Relaxed structures from a DFT study of S on Ge's site at the 90° Shockley partial in Ge (Fd-3m)

They can include metastable forms and reference structures, such as a clean host or a free molecule. Learned potentials proposed many of the starting structures, and made any amorphous part.

The defect in the dipole's cell (Ge575S, charge -1, net moment 1 μB), relaxed in r2SCAN:
576
Lattice="19.6782 -19.7375 0.0104 21.9969 19.7375 -0.0297 0 0 16.0607" pbc="T T T"
Ge 20.5 -16.856 0.01
Ge 22.781 -16.016 0.012
Ge 15.721 -13.582 0.007
Ge 22.694 -13.557 0.009
Ge 18.041 -12.745 0.011
Ge 24.972 -12.688 0.008
Ge 11.003 -10.314 0.014
Ge 18.018 -10.277 0.009
Ge 24.95 -10.244 0.006
Ge 20.341 -9.452 0.008
Ge 20.378 -6.989 0.011
Ge 27.278 -6.982 0.002
Ge 15.732 -6.164 0.004
Ge 22.703 -6.159 0.008
Ge 29.583 -6.182 0.026
Ge 8.613 -6.147 0.007
Ge 15.838 -3.692 0.006
Ge 22.816 -3.7 0.012
Ge 29.637 -3.74 0.042
Ge 3.829 -2.877 0.015
Ge 18.212 -2.881 0.007
Ge 25.145 -2.866 0.006
Ge 18.53 -0.428 0.014
Ge 25.457 -0.418 -0.005
Ge 1.129 0.415 0.021
Ge 20.868 0.415 -0.001
Ge 28.16 2.811 0.005
Ge 35.487 2.788 -0.009
Ge 7.671 2.921 -0.005
Ge 21.154 2.869 0.008
Ge 14.356 3.02 0.018
Ge 30.584 3.551 0.028
Ge 23.501 3.699 0.009
Ge 37.793 3.687 -0.016
Ge 16.66 3.763 0.005
Ge 30.636 6.06 0.014
Ge 16.721 6.199 0.002
Ge 23.61 6.161 0.003
Ge 32.983 6.912 -0.015
Ge 19.026 7.006 -0.002
Ge 25.952 6.973 0.007
Ge 25.982 9.442 -0.002
Ge 19.047 9.454 -0.006
Ge 14.452 10.278 -0.001
Ge 21.351 10.282 -0.01
Ge 28.317 10.253 0.004
Ge 14.422 12.718 0.014
Ge 21.315 12.739 -0.019
Ge 28.291 12.733 -0.01
Ge 23.62 13.565 -0.017
Ge 23.523 16.025 -0.023
Ge 3.495 -0.413 0.076
Ge 7.949 0.451 0.071
Ge 31.93 -2.941 0.152
Ge 13.924 0.641 0.278
Ge 32.468 -0.601 0.757
Ge 11.604 0.65 1.309
Ge 34.78 -0.621 1.759
Ge 11.041 3.004 1.843
Ge 12.198 -6.086 1.943
Ge 12.236 -3.579 1.876
Ge 39.355 0.413 1.946
Ge 8.714 7.072 1.938
Ge 17.032 -16.86 2.006
Ge 19.328 -16.019 2.016
Ge 19.229 -13.561 2.014
Ge 26.123 -13.524 1.999
Ge 14.495 -12.806 2.014
Ge 21.532 -12.732 2.014
Ge 14.498 -10.307 2.009
Ge 21.502 -10.275 2.013
Ge 28.378 -10.244 1.983
Ge 16.837 -9.468 2.019
Ge 30.692 -9.491 2.002
Ge 9.837 -9.443 2.022
Ge 23.805 -9.436 2.015
Ge 30.69 -7.074 2.01
Ge 16.876 -6.987 2.023
Ge 23.836 -6.984 2.016
Ge 9.845 -6.932 2.01
Ge 19.222 -6.171 2.02
Ge 26.144 -6.163 2.008
Ge 5.036 -3.69 2.029
Ge 19.331 -3.704 2.027
Ge 26.238 -3.71 2.015
Ge 35.234 -3.013 1.995
Ge 21.68 -2.874 2.018
Ge 28.546 -2.899 2.046
Ge 7.357 -2.827 2.041
Ge 14.681 -2.817 1.99
Ge 21.944 -0.416 2.023
Ge 28.747 -0.43 2.008
Ge 17.496 0.42 2.044
Ge 24.3 0.417 1.992
Ge 4.261 2.888 2.012
Ge 17.719 2.877 2.017
Ge 24.641 2.867 2.019
Ge 34.152 3.511 1.994
Ge 20.04 3.704 2.017
Ge 27.029 3.664 2.023
Ge 6.506 3.771 1.98
Ge 13.27 3.901 1.998
Ge 34.149 6.035 1.99
Ge 27.117 6.138 2.016
Ge 20.146 6.161 2.007
Ge 13.297 6.307 2.007
Ge 29.484 6.918 2.034
Ge 15.606 7.04 2.004
Ge 22.466 6.994 2.008
Ge 29.504 9.422 2.013
Ge 15.608 9.469 2.002
Ge 22.5 9.456 2.002
Ge 17.904 10.28 1.999
Ge 24.821 10.28 2.002
Ge 17.866 12.722 1.989
Ge 24.795 12.747 1.995
Ge 20.152 13.557 1.987
Ge 27.118 13.577 1.999
Ge 20.052 16.008 1.972
Ge 22.33 16.848 1.98
Ge 22.007 19.31 1.981
Ge 32.979 -6.282 2.08
Ge 32.975 -3.864 2.126
Ge 15.18 -0.385 2.088
Ge 4.668 0.436 2.084
Ge 31.684 2.742 2.107
Ge 7.083 -0.355 2.196
Ge 31.043 0.344 2.442
Ge 11.743 -0.356 3.613
Ge 35.832 0.358 3.796
Ge 11.133 -2.766 3.912
Ge 38.218 -0.435 3.924
Ge 9.884 3.856 3.864
Ge 9.871 6.279 3.922
Ge 20.506 -16.852 4.024
Ge 22.785 -16.011 4.029
Ge 15.727 -13.585 4.015
Ge 22.687 -13.56 4.023
Ge 18.046 -12.751 4.021
Ge 24.974 -12.727 4.018
Ge 11.005 -10.308 4.025
Ge 18.021 -10.284 4.021
Ge 24.938 -10.283 4.017
Ge 20.343 -9.46 4.021
Ge 27.23 -9.463 3.999
Ge 13.334 -9.433 4.007
Ge 20.378 -6.998 4.023
Ge 27.234 -7.036 4.012
Ge 13.352 -6.927 3.986
Ge 29.544 -6.302 4.01
Ge 22.697 -6.164 4.022
Ge 8.683 -6.058 4.029
Ge 15.714 -6.133 4.029
Ge 29.567 -3.897 4.022
Ge 36.35 -3.779 4.018
Ge 15.79 -3.65 4.039
Ge 22.802 -3.707 4.023
Ge 8.672 -3.535 4.023
Ge 3.801 -2.887 4.024
Ge 18.184 -2.865 4.036
Ge 25.123 -2.881 4.02
Ge 3.47 -0.423 4.03
Ge 25.342 -0.422 4.023
Ge 1.141 0.422 3.997
Ge 27.659 0.377 4.011
Ge 35.491 2.82 3.968
Ge 14.292 2.91 3.985
Ge 21.156 2.873 4.028
Ge 7.618 3.017 4.015
Ge 16.606 3.709 4.018
Ge 23.502 3.706 4.023
Ge 37.809 3.685 3.98
Ge 16.698 6.163 4.011
Ge 23.616 6.172 4.017
Ge 32.995 6.92 4.007
Ge 19.008 6.981 4.013
Ge 25.959 6.991 4.016
Ge 12.159 7.071 4.015
Ge 19.037 9.433 4.004
Ge 12.155 9.489 4.018
Ge 25.998 9.467 4.01
Ge 14.472 10.234 4.026
Ge 21.34 10.27 4.008
Ge 28.34 10.292 4.014
Ge 14.462 12.651 4.043
Ge 21.306 12.728 3.997
Ge 28.338 12.79 4.004
Ge 16.728 13.518 4.009
Ge 23.609 13.555 3.999
Ge 23.504 16.012 3.989
Ge 18.914 16.846 3.984
Ge 31.802 -3.01 4.134
Ge 18.49 -0.411 4.102
Ge 14.039 0.447 4.069
Ge 20.854 0.419 4.06
Ge 28.154 2.814 4.057
Ge 30.598 3.581 4.138
Ge 30.638 6.082 4.076
Ge 8.048 0.628 4.301
Ge 31.212 -0.666 4.695
Ge 10.358 0.641 5.345
Ge 28.927 -0.643 5.816
Ge 34.955 -0.45 5.89
Ge 39.372 0.412 5.936
Ge 10.919 2.984 5.873
Ge 17.017 -16.864 6.025
Ge 19.318 -16.028 6.032
Ge 19.222 -13.568 6.033
Ge 26.119 -13.51 6.04
Ge 14.553 -12.743 6.024
Ge 21.526 -12.742 6.033
Ge 14.527 -10.265 6.013
Ge 21.492 -10.285 6.032
Ge 28.384 -10.257 6.001
Ge 23.795 -9.457 6.025
Ge 30.684 -9.462 6.033
Ge 9.837 -9.449 6.036
Ge 16.86 -9.448 6.027
Ge 16.893 -6.979 6.026
Ge 23.817 -7.009 6.03
Ge 30.683 -7.042 6.036
Ge 9.844 -6.941 6.034
Ge 32.99 -6.287 6.048
Ge 19.235 -6.167 6.03
Ge 26.122 -6.203 6.021
Ge 12.193 -6.094 6.011
Ge 26.182 -3.767 6.029
Ge 5.015 -3.708 6.025
Ge 19.343 -3.706 6.032
Ge 12.223 -3.59 5.988
Ge 28.484 -3.023 6.009
Ge 21.689 -2.873 6.033
Ge 35.181 -2.925 5.993
Ge 7.317 -2.822 6.019
Ge 24.31 0.425 6.047
Ge 4.263 2.899 6.027
Ge 17.701 2.875 6.035
Ge 24.629 2.877 6.037
Ge 13.229 3.745 6.002
Ge 20.033 3.697 6.033
Ge 27.002 3.688 6.037
Ge 34.319 3.665 6.014
Ge 6.514 3.793 6.043
Ge 34.232 6.139 6.008
Ge 13.264 6.191 6.009
Ge 20.14 6.159 6.025
Ge 27.106 6.158 6.031
Ge 8.729 7.048 5.958
Ge 15.577 6.978 6.022
Ge 22.463 6.986 6.025
Ge 15.602 9.412 6.027
Ge 22.496 9.449 6.017
Ge 29.497 9.445 6.032
Ge 17.899 10.244 6.014
Ge 24.817 10.271 6.018
Ge 17.877 12.686 6.002
Ge 24.787 12.737 6.008
Ge 20.155 13.555 6.004
Ge 27.106 13.563 6.009
Ge 20.07 16.012 5.994
Ge 22.348 16.853 6
Ge 22.051 19.32 5.981
Ge 32.969 -3.871 6.069
Ge 14.636 -2.816 6.074
Ge 6.799 -0.384 6.129
Ge 21.979 -0.419 6.055
Ge 4.493 0.431 6.066
Ge 17.322 0.429 6.114
Ge 31.994 2.803 6.109
Ge 29.464 6.955 6.055
Ge 14.895 -0.347 6.213
Ge 32.678 0.398 6.266
Ge 10.226 -0.389 7.624
Ge 10.852 -2.802 7.918
Ge 27.929 0.348 7.907
Ge 36.045 0.373 7.902
Ge 9.885 3.845 7.915
Ge 20.498 -16.855 8.045
Ge 22.78 -16.017 8.045
Ge 15.734 -13.568 8.039
Ge 22.692 -13.559 8.041
Ge 18.052 -12.738 8.044
Ge 24.971 -12.691 8.04
Ge 11.008 -10.304 8.045
Ge 18.022 -10.271 8.041
Ge 24.947 -10.248 8.036
Ge 13.345 -9.459 8.025
Ge 20.344 -9.449 8.041
Ge 27.249 -9.43 8.01
Ge 13.379 -6.969 8.003
Ge 20.378 -6.987 8.044
Ge 27.272 -6.99 8.026
Ge 15.735 -6.16 8.037
Ge 22.703 -6.16 8.041
Ge 29.582 -6.195 8.041
Ge 8.613 -6.146 8.039
Ge 29.622 -3.754 8.039
Ge 36.338 -3.793 7.978
Ge 8.528 -3.668 8.028
Ge 15.84 -3.69 8.04
Ge 22.807 -3.698 8.045
Ge 3.83 -2.876 8.05
Ge 18.215 -2.878 8.044
Ge 25.136 -2.873 8.034
Ge 25.513 -0.428 7.99
Ge 38.35 -0.434 7.971
Ge 28.203 2.814 8.002
Ge 35.528 2.81 8.018
Ge 7.668 2.92 8.027
Ge 21.154 2.869 8.044
Ge 23.5 3.699 8.048
Ge 37.826 3.703 8.019
Ge 16.657 3.764 8.04
Ge 30.653 6.069 8.043
Ge 16.719 6.2 8.038
Ge 23.608 6.162 8.037
Ge 9.862 6.267 7.968
Ge 33 6.925 8.017
Ge 12.16 7.045 8.012
Ge 19.024 7.006 8.032
Ge 25.949 6.974 8.041
Ge 25.98 9.444 8.03
Ge 12.156 9.468 8.019
Ge 19.047 9.454 8.029
Ge 14.467 10.232 8.031
Ge 21.35 10.284 8.024
Ge 28.314 10.261 8.038
Ge 14.454 12.655 8.037
Ge 21.315 12.741 8.017
Ge 28.289 12.739 8.023
Ge 16.729 13.508 7.996
Ge 23.619 13.568 8.018
Ge 23.524 16.028 8.014
Ge 18.908 16.836 7.994
Ge 31.944 -3.021 8.096
Ge 3.493 -0.412 8.116
Ge 18.536 -0.426 8.057
Ge 1.127 0.416 8.066
Ge 20.879 0.414 8.055
Ge 7.946 0.45 8.103
Ge 14.354 3.019 8.052
Ge 30.629 3.556 8.066
Ge 13.92 0.641 8.311
Ge 32.553 -0.671 8.454
Ge 11.6 0.65 9.341
Ge 34.773 -0.623 9.723
Ge 12.235 -3.579 9.907
Ge 11.039 3.004 9.875
Ge 26.123 -13.521 10.032
Ge 14.501 -12.805 10.047
Ge 21.533 -12.732 10.047
Ge 14.501 -10.305 10.041
Ge 21.504 -10.274 10.046
Ge 28.376 -10.239 10.017
Ge 30.685 -9.477 10.038
Ge 23.807 -9.435 10.047
Ge 30.682 -7.053 10.045
Ge 23.84 -6.984 10.047
Ge 9.845 -6.932 10.042
Ge 26.15 -6.162 10.037
Ge 12.199 -6.086 9.975
Ge 26.234 -3.712 10.042
Ge 35.244 -3.008 10.001
Ge 28.545 -2.915 10.047
Ge 14.681 -2.818 10.023
Ge 28.781 -0.467 10.048
Ge 24.409 0.402 10.041
Ge 39.342 0.412 10.023
Ge 4.261 2.889 10.046
Ge 24.666 2.86 10.042
Ge 34.183 3.51 10.024
Ge 27.055 3.641 10.042
Ge 6.506 3.773 10.013
Ge 13.268 3.901 10.031
Ge 34.157 6.037 10.02
Ge 27.128 6.124 10.036
Ge 20.145 6.162 10.04
Ge 13.296 6.307 10.043
Ge 15.606 7.037 10.045
Ge 22.465 6.994 10.041
Ge 8.714 7.075 9.972
Ge 29.507 9.422 10.039
Ge 22.499 9.457 10.034
Ge 17.903 10.282 10.033
Ge 24.82 10.281 10.034
Ge 17.864 12.725 10.025
Ge 24.795 12.748 10.029
Ge 20.151 13.559 10.023
Ge 27.116 13.579 10.032
Ge 20.05 16.01 10.012
Ge 22.328 16.85 10.017
Ge 22.001 19.311 10.033
Ge 17.033 -16.86 10.052
Ge 19.329 -16.018 10.054
Ge 19.229 -13.56 10.05
Ge 16.841 -9.466 10.052
Ge 9.839 -9.444 10.055
Ge 16.88 -6.985 10.056
Ge 32.993 -6.336 10.074
Ge 19.228 -6.168 10.055
Ge 33.016 -3.933 10.065
Ge 5.034 -3.688 10.063
Ge 19.342 -3.7 10.063
Ge 21.696 -2.871 10.06
Ge 7.356 -2.826 10.074
Ge 15.177 -0.385 10.12
Ge 22.012 -0.418 10.059
Ge 31.112 0.265 10.095
Ge 4.668 0.437 10.121
Ge 17.492 0.422 10.079
Ge 31.729 2.712 10.136
Ge 17.718 2.879 10.051
Ge 20.04 3.705 10.05
Ge 29.49 6.916 10.062
Ge 15.61 9.465 10.05
Ge 7.083 -0.354 10.23
Ge 11.74 -0.357 11.643
Ge 11.132 -2.767 11.943
S 32.081 -0.751 11.908
Ge 35.675 0.307 11.895
Ge 9.884 3.859 11.895
Ge 24.952 -10.262 12.05
Ge 13.333 -9.438 12.039
Ge 27.246 -9.429 12.032
Ge 27.263 -6.992 12.047
Ge 13.352 -6.93 12.017
Ge 31.872 -3.045 12.026
Ge 38.123 -0.438 11.972
Ge 1.138 0.424 12.041
Ge 35.465 2.786 12.017
Ge 14.291 2.909 12.015
Ge 7.619 3.019 12.047
Ge 23.517 3.697 12.047
Ge 37.785 3.667 12.019
Ge 16.697 6.165 12.05
Ge 23.621 6.165 12.042
Ge 9.871 6.283 11.954
Ge 32.995 6.909 12.038
Ge 19.007 6.984 12.045
Ge 25.967 6.978 12.039
Ge 12.158 7.079 12.046
Ge 19.035 9.436 12.037
Ge 26.001 9.458 12.035
Ge 21.339 10.271 12.04
Ge 28.342 10.288 12.041
Ge 21.304 12.729 12.032
Ge 28.339 12.786 12.033
Ge 16.717 13.53 12.039
Ge 23.607 13.555 12.032
Ge 23.5 16.012 12.024
Ge 18.896 16.854 12.016
Ge 20.508 -16.849 12.061
Ge 22.788 -16.004 12.063
Ge 15.715 -13.6 12.052
Ge 22.693 -13.551 12.055
Ge 18.037 -12.757 12.055
Ge 24.982 -12.712 12.05
Ge 11.006 -10.316 12.056
Ge 18.021 -10.288 12.054
Ge 20.344 -9.458 12.054
Ge 20.388 -6.994 12.055
Ge 22.712 -6.156 12.056
Ge 29.57 -6.213 12.051
Ge 8.683 -6.06 12.06
Ge 15.715 -6.134 12.06
Ge 29.572 -3.777 12.073
Ge 36.329 -3.767 12.053
Ge 15.793 -3.651 12.07
Ge 22.835 -3.697 12.061
Ge 8.671 -3.537 12.054
Ge 3.798 -2.886 12.058
Ge 18.188 -2.865 12.068
Ge 25.168 -2.865 12.067
Ge 3.469 -0.421 12.066
Ge 18.503 -0.411 12.125
Ge 25.5 -0.419 12.08
Ge 14.035 0.446 12.099
Ge 20.877 0.415 12.078
Ge 28.178 2.812 12.082
Ge 21.167 2.87 12.053
Ge 16.605 3.711 12.052
Ge 30.648 6.062 12.089
Ge 12.152 9.498 12.051
Ge 14.464 10.255 12.066
Ge 14.445 12.679 12.089
Ge 27.888 0.354 12.166
Ge 30.597 3.558 12.159
Ge 8.052 0.631 12.331
Ge 10.36 0.643 13.376
Ge 10.921 2.986 13.903
Ge 14.514 -10.289 14.044
Ge 28.387 -10.246 14.032
Ge 12.192 -6.097 14.041
Ge 12.223 -3.592 14.017
Ge 35.187 -2.888 14.037
Ge 7.318 -2.823 14.048
Ge 34.629 -0.469 13.987
Ge 39.324 0.401 13.968
Ge 34.235 3.582 14.049
Ge 13.231 3.746 14.031
Ge 34.194 6.079 14.043
Ge 13.265 6.192 14.037
Ge 8.731 7.057 13.988
Ge 22.499 9.446 14.044
Ge 17.895 10.251 14.044
Ge 24.821 10.265 14.044
Ge 17.866 12.693 14.033
Ge 24.789 12.732 14.036
Ge 20.146 13.558 14.035
Ge 27.108 13.559 14.038
Ge 20.052 16.016 14.027
Ge 22.334 16.853 14.031
Ge 22.021 19.319 14.011
Ge 17.005 -16.872 14.059
Ge 19.309 -16.031 14.065
Ge 19.221 -13.568 14.064
Ge 26.123 -13.504 14.071
Ge 14.521 -12.777 14.057
Ge 21.527 -12.735 14.064
Ge 21.502 -10.274 14.063
Ge 9.836 -9.455 14.065
Ge 16.849 -9.461 14.057
Ge 23.809 -9.434 14.057
Ge 30.683 -9.441 14.061
Ge 16.89 -6.987 14.055
Ge 23.849 -6.978 14.063
Ge 30.675 -7.016 14.072
Ge 9.844 -6.946 14.063
Ge 19.234 -6.171 14.059
Ge 32.956 -6.201 14.078
Ge 26.161 -6.144 14.059
Ge 32.952 -3.757 14.125
Ge 5.016 -3.711 14.054
Ge 19.35 -3.708 14.06
Ge 26.28 -3.693 14.073
Ge 21.7 -2.872 14.062
Ge 14.635 -2.817 14.102
Ge 28.591 -2.837 14.095
Ge 22.001 -0.42 14.069
Ge 29.257 -0.449 14.108
Ge 4.501 0.433 14.094
Ge 17.323 0.427 14.133
Ge 24.341 0.416 14.058
Ge 31.886 2.693 14.135
Ge 4.268 2.902 14.058
Ge 17.705 2.872 14.062
Ge 24.64 2.871 14.063
Ge 20.037 3.696 14.056
Ge 27.011 3.682 14.068
Ge 6.518 3.798 14.074
Ge 20.143 6.158 14.052
Ge 27.109 6.15 14.057
Ge 29.469 6.941 14.074
Ge 15.573 6.992 14.057
Ge 22.468 6.983 14.05
Ge 15.593 9.432 14.066
Ge 29.499 9.434 14.055
Ge 6.804 -0.384 14.157
Ge 14.895 -0.348 14.238
Ge 32.093 0.183 14.455
Ge 10.229 -0.389 15.654
Ge 10.852 -2.803 15.947
Ge 35.932 0.345 15.903
Ge 9.888 3.847 15.943
Ge 27.251 -9.423 16.042
Ge 13.377 -6.974 16.031
Ge 36.318 -3.794 16.021
Ge 38.27 -0.438 15.991
Ge 27.837 0.358 15.967
Ge 9.864 6.27 15.996
Ge 12.162 7.047 16.037
Ge 12.156 9.47 16.04
Ge 16.718 13.512 16.03
Ge 18.887 16.839 16.028
Ge 13.339 -9.466 16.053
Ge 8.529 -3.669 16.057
